DFT results

Crystal, Case, Method, Remark, Adsorption energy of the reacted state relative to the gas-phase molecule (negative if exothermic) [eV]
SiMe3(NHSiMe3) adsorbed on bare GaN(10-10), "coverage 0.55 per nm², reacted: split into Si2C5H16N (on Ga and N) and CH3 (on Ga), 1 Si-C bond opened", r²SCAN+rVV10, not checked against measurements; other products may be lower, -3.53